Computed values

crystal & symmetry & system & theory & remark & result \\
\hline
Ar segregant at the Σ3 (111)[1-10] STGB in bcc Mo & - & one solute atom per 0.69 nm² & GGA-PBEsol & the same calculation in r2SCAN missed its lab check & impurity segregation energy from substitutional solution in bulk molybdenum, energetically most favourable site (negative if bound) -1.61 eV \\
niobium arsenide & I4$_{1}$md, No. 109 & unsupported 2.95-nm-thick nanosheet with (001) faces, made, 20 atomic layers, unlike faces with the top one Nb-terminated, with 8.3 H atoms/nm² adsorbed in an ordered layer on the top face & r²SCAN & magnetic here, unlike the bulk, perhaps spuriously; its moments are unsure; functionals differ widely on its moments; not relaxed again in its lowest spin state; another spin state competes & highest atom-resolved magnetic moment 0.43 Bohr magnetons; minimum local magnetic moment (negative if antiparallel to the largest) -0.02 Bohr magnetons; summed site magnetic moments Σm_i per 21-atom cell 0.50 Bohr magnetons \\
reaction Ta(NH2)(Cp)* → TaCp(NH)* + H* on N-terminated ε-TaN(10-11) & - & - & harmonic transition-state theory on RPBE//rev-vdW-DF2 & the barrier may be too low, as DFT didn't follow the whole path & log10 of the forward rate constant in s⁻¹ at 200 °C 9.3; log10 of the forward rate constant in s⁻¹ at 300 °C 9.9; log10 of the forward rate constant in s⁻¹ at 400 °C 10.4; log10(k$_{rev}$/s⁻¹) at 300 °C, per site at unit coverages 0.0 \\
HZO & Pc, No. 7 & Y$_{\mathrm{Hf}}$-H$_{\mathrm{i}}$ associate, polar orthorhombic phase, Hf and Zr in alternate (001) planes, charge -1, spin 1/2, about C1 symmetry, nucleus: Zr with 7 O at 2.03 to 2.30 Å, 3.55 Å from the atom with the most spin & HSE & this charge is never the stable one & net unpaired spin inside the atomic Voronoi polyhedron 0.009 electrons; l = 0 projected spin population in the atom's PAW sphere 0.002 electrons; d-projected spin magnetization within the atom's PAW sphere 0.007 electrons \\
SiMe3(NHSiMe3) adsorbed on GaN(0001), with NH2 on three in four of the top Ga atoms and NH3 on the rest & - & coverage 0.95 per nm², intact & HSE06-D3//r2SCAN+rVV10 & not checked against measurements; the slab has an unscreened polarization field & energy of adsorption, negative when adsorption is favorable -0.68 eV \\
amorphous oxide with a metal composition of In:Ga:Zn = 10:1:1 & - & Zn atom (bonded to 4 O; 2.82 Å from the defect) at an O vacancy holding one H (charge -1; as H on metal; the missing O was bonded to 4 In; nearest metals In at 2.0 Å, In at 2.0 Å, In at 2.5 Å, In at 2.5 Å and Zn at 3.4 Å) & r²SCAN & not checked against measurements; a learned potential made the glass; it may ionize in a larger cell; metals trap two of the electrons, and in HSE06 such forms are almost never as stable as charge +1; without the cell's charged background, about 0.2 eV higher per unit of positive charge; with the core hole its sign may differ & Zn 1s XPS binding energy shift (initial-state approximation) referenced to the mean of all Zn sites in the defect-free film -0.43 eV; initial-state Zn 1s core-level shift (CLS) from the same atom's binding energy in the pristine structure -0.16 eV \\
Si$_{0.5}$Ge$_{0.5}$(100)-2×1 capped with one F per dimer atom & - & etch step F2(g) → 2 F (together on a further Si), with the surface's Ge-Si and Si-F parted, and Ge-F formed (the first reaction of F2 near the Ge-Si back bond of (*Si)GeF3; once the site has reacted with 2 F2), near the site: one Si atom starts bonded to Si at 2.35, Si at 2.37, Si at 2.37, Ge at 2.38 Å, 1.22 nm² cell & rev-vdW-DF2//r2SCAN+rVV10 & not checked against measurements; one random arrangement of the alloy & pre-reaction adsorption energy, negative for a bound state -0.10 eV; reaction energy relative to the separated reactants -6.51 eV \\
amorphous Ga-Zn-O with Ga:Zn = 1:2 & - & O atom (bonded to 1 Ga and 3 Zn; 3.49 Å from the defect) at an O vacancy (charge +2; the missing O was bonded to 2 Ga and 1 Zn; nearest metals Zn at 2.8 Å, Ga at 2.9 Å, Ga at 3.0 Å, Zn at 3.0 Å and Ga at 3.3 Å) & HSE06 on r2SCAN geometries & such values missed their lab check; a learned potential made the glass; includes a lasting rearrangement of the glass & nuclear quadrupole coupling constant C_Q of ¹⁷O 2.30 MHz \\
Ge(100)-(2×1):H with one H on each dimer atom & - & etch step (*Ge)2GeBr2 + Br(g) → (*Ge)GeBr3 + *Ge• (Br• breaking the Ge-Ge back bond; once the site has reacted with 1 HBr), 1.28 nm² cell & HSE06-D3(BJ)//r2SCAN+rVV10 & this method missed its lab check on barriers; a barrierless path may exist; its electronic state is in doubt; semilocal DFT tends to lower or remove radicals' barriers; the path was followed in a higher electronic state; the saddle covers only part of the step; without the halogen atom's spin-orbit coupling & energy of the transition state relative to the isolated reactants -0.90 eV \\
clean GaAs(001) beta2(2x4) & - & reaction PH2C(CH3)3(g) → PHC(CH3)3* + H* (dissociative adsorption) at the two atoms of one dimer (bare As and bare As), the dimer is a top one, 2.55 nm² cell & ωB97M-V//r2SCAN+rVV10 & not checked against measurements; the adsorbed state is at another site & adsorption energy prior to reaction, negative for binding -1.39 eV \\
aluminum nitride & - & Hf$_{\mathrm{Al}}$-Hf$_{\mathrm{Al}}$ associate, charge +1, spin 1/2, about Cs symmetry, nucleus: Al with 4 N at 1.86 to 1.90 Å, 3.15 Å from the atom with the most spin, mean of 2 alike & HSE & the isotropic part lacks core polarization & ²⁷Al isotropic hyperfine coupling constant 15.9 MHz; ²⁷Al anisotropic hyperfine constant b (A∥ = a + 2b) 0.87 MHz \\
gaseous Si(OMe)3(Me-amd) & - & name: (N,N'-dimethylacetamidinato)trimethoxysilane & ωB97M-V//ωB97X-D3(BJ) & - & cation relaxation energy (E$_{relaxed}$ − E$_{neutral}$ geometry) -0.47 eV \\
(101) surface of α-cristobalite SiO$_{2}$ with 4.9 Q³ silanols/nm² & - & band of the Si-O stretch of OH bonded to Si (mixed with the motion of the slab's own bonds; the higher in wavenumber of 2 such; one mode per cell) at the reacting site before the step Al-O-H* + HfCl4 → Al-O-HfCl3* + HCl (earlier: AlMe3 monomer binds at O-H and loses Me as CH4, then H2O replaces the grafted group's Me with OH, releasing CH4 (twice)), 1.6 nm² cell & GGA-PBEsol & not checked against measurements; rough, from few k-points & IR band intensity per simulation cell (sum over both field directions parallel to the surface) 66 km/mol \\
amorphous In-Ga-O with In:Ga = 1:2 & - & O atom (bonded to 3 Ga; 2.84 Å from the defect) at an O vacancy holding two H (charge 0; as two H on metals; the missing O was bonded to 3 Ga; nearest metals Ga at 1.9 Å, Ga at 2.3 Å, Ga at 2.4 Å, Ga at 2.9 Å and Ga at 3.0 Å) & r²SCAN & not checked against measurements; a learned potential made the glass; with the core hole its sign may differ & O 1s XPS binding energy shift (initial-state approximation) referenced to the mean of all O sites in the defect-free film 0.12 eV; initial-state O 1s core-level shift (CLS) from the same atom's binding energy in the pristine structure -0.07 eV \\
reaction SiF$_{3}$-SiH(SiH$_{3}$)$_{2}$ + OH⁻ (Si-Si cleavage, aqueous, Si cluster model) & - & 3 further explicit waters, etchant at 1 mol/L, associative path & B3LYP-D4/C-PCM & this method missed its lab check & Gibbs free energy at 25 °C of the upper point relative to the lower point (points taken from the ωB97M-V barrier) 59.4 kJ/mol \\
bare (-111) surface of monoclinic ZrO$_{2}$ & - & C atom (bonded to H and 2 C; one of 4 alike) of intact adsorbed MgCp2, coverage 0.75 per nm² & r2SCAN on r2SCAN+rVV10 geometries & partly dissociated, with a bond stretched by over 18% & ground-state q$_{Bader}$(C) -0.16 e; C Bader charge (core-hole state, incl. hole charge) -1.24 e; adsorbate's uptake of Bader electrons in response to core ionisation (overstates the charge transfer) 0.18; initial-state ΔBE(C 1s) range across like atoms (max − min) 0.09 eV \\
reaction Sc(acac)3(g) + SiH3N(CH3)2(g) → ScSi(s) + 9/4 CH3C(O)CHCCH2(g) + CH3NCH2(g) + 15/4 CO(g) + 23/4 H2(g) & - & acac: acetylacetonate & optB88-vdW//rev-vdW-DF2 & this method missed its lab check, putting depositions too far uphill & ΔE$_{elec}$ of reaction 16.17 eV; free energy change of the reaction at 200 °C, 1 bar of each gas 7.11 eV; free energy change of the reaction at 300 °C, 1 bar of each gas 5.53 eV; free energy change of the reaction at 400 °C, 1 bar of each gas 3.95 eV \\
amorphous oxide with a metal composition of In:Ga:Zn = 3:1:2 & - & O atom (of those within 4 Å) whose 1s level changes most at an O vacancy holding one H (charge -1; with two electrons trapped on metals) & r²SCAN & such values missed their lab check; a learned potential made the glass; most sites may ionize in a larger cell; some sites aren't minima in HSE06; some sites include a lasting rearrangement of the glass; most sites are probably less stable than at charge +1 & site-averaged magnitude of C_Q for ¹⁷O (22 sites) 3.50 MHz; lower end of the range of ¹⁷O C_Q magnitudes across 22 sites 1.42 MHz; highest absolute value of C_Q(¹⁷O) across 22 sites 5.46 MHz; ¹⁷O NQCC (C_Q) magnitude scatter (1σ, N = 22 sites) 1.27 MHz; 4-site mean of the magnitude of C_Q = eQV_zz/h for O-17 bound to 2 In and 1 Ga 4.41 MHz; ⟨abs(C_Q)⟩ of ¹⁷O over 3 sites bonded to 2 In, 1 Ga and 1 Zn 2.02 MHz \\
α-aluminium oxide & - & As$_{\mathrm{O}}$ center, net spin 1 μB at charge +4 and 0 μB at charge +3 & HSE & it has rearranged away from the named sites; an unsure charge correction & ε(+3/+4) − E$_{v}$ 3.00 eV; E$_{c}$ − ε(+3/+4) 5.11 eV \\
N vacancy with added H near the Al$_{2}$O$_{3}$/Al$_{0.25}$Ga$_{0.75}$N(0001) interface & - & 1.5 Å into the Al0.25Ga0.75N from interface 1, the Ga face, (0001), of Al0.25Ga0.75N against Al2O3 & HSE & one site in one model; its depth differs with its charge & M$_{tot}$ (spin) for charge state -2 0.00 Bohr magnetons; shortest bond length of the H atom, to Ga, charge state -2 1.692 Å; q$_{IAO}$(H), charge state -2 -0.22 e \\
NH2NH adsorbed on Rh(211) precovered with 1.7 (EtCp) per nm² & - & 1.78 nm² cell & RPBE//rev-vdW-DF2 & the same calculation in rev-vdW-DF2 missed its lab check on clean surfaces & E$_{form}$ using NH$_{3}$ gas and H$_{2}$ gas as references 1.41 eV \\
clean Ir(111) & - & ordered monolayer of the phosphonic acid C6H7O3P (R-PO(OH)2 → RPO3* + H2, R = phenyl) & rev-vdW-DF2 & not checked against measurements; a thicker slab probably binds a little more strongly; a small difference, which magnifies errors & reaction energy per additional molecule as coverage goes from 3.93 to 4.49 nm⁻² (negative if favourable) -1.5 eV; reaction energy per additional molecule as coverage goes from 4.49 to 5.24 nm⁻² (negative if favourable) -1.7 eV \\
Ru(PF$_{3}$)$_{5}$* dissociation to Ru(PF$_{3}$)$_{4}$* + PF$_{3}$* on PF$_{3}$-precovered Ru(0001) (1.9 PF$_{3}$ nm⁻²) & - & 1.59 nm² cell & r2SCAN+rVV10//rev-vdW-DF2 & the same calculation in rev-vdW-DF2 missed its lab check on clean surfaces' barriers; the saddle is mainly another motion than the bond's breaking; the clean surface's value is doubtful; further bonds break past the saddle & change in transition-state energy from the clean surface, with both energies relative to the gas -0.25 eV \\
a CuInP2S6-type monolayer of CuYP2Se6 & - & relaxed from a polar start, dipole pointing up & r2SCAN+rVV10 & this method missed its lab check; another form is lower than the polar one & upward off-centering of the mobile cation from the layer center 1.182 Å \\